Calculated properties

Ag6Sn5 in No. 15, Ag_i^{0} center, 44-atom simulation cell, Sn-rich chemical potentials / PET-MAD-S 1.6 (machine-learned potential) / ΔEf: -0.30 eV
La2Rh3GaSi4 in No. 115, Vac_Si^{0} center (site 3 of 3), supercell size: 30 atoms / TM / D(E) averaged from about 0.4 eV below to about 0.4 eV above EF: 0.595 states/eV per atom
Ca2CdI6 in No. 162, freestanding sheet, 1-layer-thick film / HSE06+D3 / average nearest-neighbor distance ⟨dNN⟩: 3.053 Å / thickness between the outermost atoms: 3.504 Å / lattice parameter a: 7.682 Å
Fe2P-type Pt2Ge in P-62m, Mg substituting for Ge (site 1 of 2), 16.7% Mg / HSE06 hybrid DFT / D(E) averaged from about 0.4 eV below to about 0.4 eV above EF: 0.283 states/eV per atom
MnSn2SbO8 in No. 65 / r2SCAN meta-GGA / lattice parameter a: 6.516 Å / b lattice parameter: 6.626 Å / c lattice constant: 6.380 Å
Sc4Ni2GaGe4 in No. 12, (110) surface, thickness t = 3.8 Å / DFT (PBEsol) / surface energy γ: 1.77 J m⁻²
Co3Ga in No. 139, (100) surface, thickness t = 3.6 Å / r2SCAN+rVV10 / calculated E_gap: 0.00 eV
orthorhombic silicon diarsenide, freestanding sheet, 2 monolayers / TASK / EA: 3.42 eV
Ni3Zn in No. 221 / BEEF-vdW / D(E) averaged from about 0.4 eV below to about 0.4 eV above EF: 1.124 states/eV per atom / degree of spin polarisation around EF: -37.00 % / maximum site-projected spin moment: 0.413 Bohr magnetons
RuCoCu2 in No. 123, (110) surface, thickness t = 5.3 Å / HSE06 hybrid DFT (remark: doubtful) / work function φ: 4.30 eV
Ru4CoNi2 in No. 42 / r2SCAN meta-GGA (remark: doubtful) / magnetic moment per atom: 0.47 μ_B/atom
CoAgCu3 in No. 160, Vac_Co^{0} center, supercell size: 35 atoms / DFT (PBEsol) / mean radial displacement of the defect's first coordination shell (positive outward): 0.015 Å / maximum host-atom displacement: 0.112 Å
Hf3ZrC3N in Cm, P substituting for N (next to 3 Hf and 3 Zr), 1 in 6 / r2SCAN meta-GGA (remark: doubtful) / energy of substitution: 2.63 eV
Cu2GeS3 in Imm2, Rh substituting for Ge, 1 in 5 / HSEsol / D(E) averaged from about 0.4 eV below to about 0.4 eV above EF: 0.132 states/eV per atom
MnCoO4 in No. 12, freestanding sheet, 3 monolayers / r2SCAN meta-GGA / magnetic moment per atom: 0.67 μ_B/atom
La2YNi2B2N3 in No. 139, C_N center (next to 1 B), 1 out of 15 / DFT-LDA (remark: doubtful: it includes the strain energy of another functional's geometry) / energy of substitution: 3.30 eV